Computed values

TaReSi (P-62m), r2SCAN lattice parameters and atomic positions | HSE06 + Boltzmann transport with a constant mean free path (remark: not checked against measurements) | transverse orbital magnetoresistance Δρ/ρ (averaged over three axes, with field times mean free path at 100 T nm) 2.0 % | transverse orbital magnetoresistance Δρ/ρ (averaged over three axes, with field times mean free path at 1000 T nm) 43 % | longitudinal orbital magnetoresistance Δρ/ρ (averaged over three axes, with field times mean free path at 100 T nm) 0.82 % | longitudinal orbital magnetoresistance Δρ/ρ (averaged over three axes, with field times mean free path at 1000 T nm) 13 %
substrate-free HfO2 film 6 cation layers thick, cut parallel to the (010) plane of the monoclinic P21/c crystal, double-sided NH3 adsorption, 1 per side per 26 Å² cell | LDA on r²SCAN+rVV10 geometries (remark: not checked against measurements; sensitive to the arrangement of H) | magnitude of the difference between its faces' vacuum levels 0.01 eV
a-Ga-Zn-O (cation ratio Ga:Zn = 5:1), interstitial H (charge 0; as H on metal; nearest metals Ga at 2.0 Å, Ga at 2.4 Å, Ga at 2.9 Å, Ga at 3.0 Å and Ga at 3.0 Å) | LAK on r²SCAN geometries (remark: not checked against measurements; a learned potential made the glass; this form is never the stable one in HSE06) | standard deviation of the whole ESR pattern from In, Ga and H hyperfine splittings 21.0 mT | standard deviation of the whole ESR pattern from In, Ga and H hyperfine splittings (without the nucleus that adds most) 3.8 mT | participation ratio of the spin (as a share of a cell of about 170 atoms) 0.023
amorphous In2O3, In atom (bonded to 5 O at 2.01 to 2.38 Å), defect-free, quenched sample 4 | LAK on r²SCAN geometries (remark: such values missed their lab check, which had only other elements; a learned potential made the glass) | quadrupole coupling C_Q of ¹¹⁵In -257 MHz
gaseous tris(diethylamido)aluminium (Al(NEt2)3), C atom (bonded to 3 H and C; one of 6 alike), isolated molecule | r²SCAN+rVV10 | bond length C-H 1.09 Å | bond length C-C 1.53 Å
D022-TiGa3 (I4/mmm), grain-boundary-free, perfectly rough surfaces (p = 0), orientationally averaged | RPBE + a Boltzmann size-effect model (remark: not checked against measurements; its bulk resistivity comes from a calculation that missed its lab check) | thin-film resistivity at 295 K (5 nm thick) 27.7 μΩ cm | thin-film resistivity at 295 K (10 nm thick) 20.9 μΩ cm | thin-film resistivity at 295 K (20 nm thick) 17.2 μΩ cm | thin-film resistivity at 295 K (50 nm thick) 15.1 μΩ cm
gas-phase dissociative electron attachment e⁻ + MeCH=NH → CH3CNH⁻ + H, parent molecule: ethanimine | ωB97M-V//ωB97X-D3(BJ) (remark: not checked against measurements) | thermochemical threshold energy at 0 K 3.56 eV
In on Si's site near the interface of HfO2/SiO2 on Si0.75Ge0.25(001) strained to Si, 3.0 Å beneath interface 1 in Si0.75Ge0.25, upper (001) Si0.75Ge0.25–SiO2 interface | hybrid DFT (HSE06) (remark: one site in one model; shallow levels aren't counted) | stable charge with the Fermi level at the VBM of Si0.75Ge0.25 0.00 e | stable charge with the Fermi level at the CBM of Si0.75Ge0.25 -1 e
isolated neutral B–Cs atom pair, projectile: Cs, target: B at rest, energy: lab frame, scattering: classical, potential: repulsive part, state: lowest found | scalar-relativistic r²SCAN (remark: not checked against measurements) | nuclear stopping cross section (at 1329 eV) 574 eV Å² | nuclear stopping cross section (at 3988 eV) 914 eV Å²
Cl substituting for Cu at the coincidence interface of Al-terminated θ-CuAl2(001) with O-terminated α-quartz SiO2(0001), solute on an Cu site 0.8 Å from the interface, one per 1.08 nm², 3:5 cell match, 15° rotation, SiO2 strain 3.5% and -0.4% | DFT (r2SCAN) (remark: not checked against measurements; an idealized interface, with no sites tried inside the SiO2; the partner has distorted; a lower structure may exist; the solute relaxes over 1 Å off that site) | segregation energy from a substitutional site in bulk CuAl2 (negative if bound) -2.82 eV
elementary step HCHO* + * → HCO* + H* on Ru(0001) | harmonic transition-state theory on r²SCAN+rVV10//rev-vdW-DF2 (remark: the same calculation in rev-vdW-DF2 missed its lab check on barriers) | log10 of the forward rate constant in s⁻¹ (200 °C) 13.0 | log10 of the forward rate constant in s⁻¹ (300 °C) 13.1 | log10 of the forward rate constant in s⁻¹ (400 °C) 13.1 | log10 of the backward rate constant in s⁻¹ (300 °C, per site at unit coverages) 7.4 | log10 of the reaction probability per collision from the gas (300 °C) 0.0
O vacancy near the amorphous HfO2/amorphous InGaZn4O7 interface, 2.9 Å into the amorphous InGaZn4O7 from interface 2, total charge +1, reaction: H in the O vacancy → the vacancy + H on a nearby anion | hybrid DFT (HSE06) (remark: one path at one site in one model; an end point may not be fully relaxed; may include a change elsewhere in the stack; more than one step, with one saddle converged; not checked against measurements) | forward barrier 1.05 eV | reverse barrier 0.76 eV
RuSi (Pm-3m), randomly placed Ru atoms on Si sites, 2.8 per 100 lattice sites, or 6% of the Si sites | DFT (PBEsol) | root-mean-square displacement of the atoms from their lattice sites 0.10 Å | largest principal strain against the perfect crystal at equal volume (in any cell, uncertain by up to 2 points) 0.9 %
amorphous WO3 with an OH density of 4.1 nm⁻², as a model of native W oxide, tricarbonyl(trimethylenemethane)ruthenium adsorbed on a full inhibitor layer of acetic acid (bound by AcOH + OH* → C2H3O2* + H2O; 3.4 per nm²), surface cell area 1.46 nm² | rev-vdW-DF2//r²SCAN+rVV10 (remark: not checked against measurements; one patch of a glass that a learned potential made) | molecular adsorption energy (negative if bound) -0.64 eV
pristine Mo(110), reaction [C5H14NSi]* + InMe3 → Me* + [C5H14NSi]InMe2* (InMe3 = trimethylindium) at a full inhibitor layer of (dimethylamino)trimethylsilane (bound by SiMe3(NMe2) → SiC5H14N* + ½ H2; 2.0 per nm²), 1.54 nm² surface unit cell, gas-phase pressure of 10 Pa | transition-state theory on optB88-vdW//r²SCAN+rVV10 (remark: not checked against measurements; from a constrained structure, not a true saddle; the product can fall back, so it assumes a further step that takes 1 s; with estimated vibrations) | log10 of the net rate per site in s⁻¹, ignoring competing reactions (150 °C) -17.1 | log10 of the net rate per site in s⁻¹, ignoring competing reactions (250 °C) -16.7 | log10 of the net rate per site in s⁻¹, ignoring competing reactions (350 °C) -16.3
a-Ta2O5 with an OH site density of 4.7 sites/nm², MoO2Cl2 adsorbed on a full inhibitor layer of ethanol (bound by EtOH + OH* → C2H5O* + H2O; 4.7 per nm²), less one molecule per cell,, surface cell area 1.27 nm² | r²SCAN+rVV10 (remark: not checked against measurements; one patch of a glass that a learned potential made; the slab has a lower form) | molecular adsorption energy (negative if bound) -1.22 eV
the reaction Cu(acac)2(g) + 2 [Al(N(CH3)2)3]2(g) + 4 H2(g) → CuAl2(s) + 2 Al(N(CH3)2)2(acac)(g) + 8 HN(CH3)2(g), acac: acetylacetonate | r²SCAN+rVV10//rev-vdW-DF2 (remark: this method missed its lab check, putting depositions too far uphill) | electronic reaction energy 0.47 eV | reaction free energy with each gas at 1 bar (200 °C) -2.31 eV | reaction free energy with each gas at 1 bar (300 °C) -2.99 eV | reaction free energy with each gas at 1 bar (400 °C) -3.66 eV
reaction Ti(N(CH3)2)2(NH2)Cl* → Ti(N(CH3)2)2(NH)Cl* + H* on N/Ti-terminated TiN(100) | r²SCAN+rVV10//rev-vdW-DF2 (remark: the same calculation in rev-vdW-DF2 missed its lab check) | activation barrier from the adsorbed reactant 1.19 eV
α-cristobalite SiO2(101) with 4.9 single silanols per nm², band of the Si-O stretch of O bonded to Hf and Si (mixed with the Hf-O stretch of O bonded to Hf and Si; one mode per cell) at the reacting site before the step O-HfCl3* + H2S → O-HfCl2(SH)* + HCl (earlier: HfCl4 binds at O-H and loses Cl as HCl), 1.6 nm² cell | r²SCAN+rVV10 (remark: such values missed their lab check in r2SCAN+rVV10) | harmonic wavenumber 1029 cm-1 | harmonic wavenumber with D in place of H 1031 cm-1
wurtzite AlN with 8.33% Zn and 8.33% Zr on the cation sublattice, unstressed, disorder represented by a single Al40Zn4Zr4N48 quasirandom cell | r²SCAN+rVV10 | static permittivity perpendicular to c (at fixed strain) 8.84 | static permittivity along c (at fixed strain) 11.69
Hf2Au (I4/mmm), r2SCAN lattice parameters and atomic positions | hybrid DFT (HSE06) | mean Fermi velocity 7.54 ×10⁵ m/s
amorphous InGaZnO4 (cooled at 270 K/ps), Ga atom (neighbours O at 1.82, 1.84 and 1.88 Å; nearest metal Zn at 3.00 Å; 1.6 Å from the defect) with the most spin in its sphere at an O vacancy (charge +1; the missing O was bonded to 1 Ga and 2 Zn; nearest metals Ga at 1.6 Å, Zn at 2.0 Å, Zn at 2.4 Å, Ga at 2.7 Å and Ga at 2.7 Å) | LAK on r²SCAN geometries (remark: not checked against measurements; a learned potential made the glass; the isotropic part lacks core polarization; this form is never the stable one in HSE06) | isotropic ⁶⁹Ga hyperfine coupling 2034 MHz | principal ⁶⁹Ga hyperfine value (smallest in size) 1961 MHz | principal ⁶⁹Ga hyperfine value (middle in size) 1963 MHz | principal ⁶⁹Ga hyperfine value (largest in size) 2179 MHz
cubic SrTiO3 (Pm-3m), carbon incorporated on the strontium sublattice | DFT (r2SCAN) | Bader charge of the C atom (defect charge +2) 2.31 e | Bader charge of the C atom (defect charge 0) 1.15 e
unimolecular gas-phase decomposition of SiCl(NH2)3 to SiCl(NH2)2 + NH2 | r²SCAN-D4//ωB97X-D3(BJ) (remark: not checked against measurements) | bond dissociation energy at 0 K 4.45 eV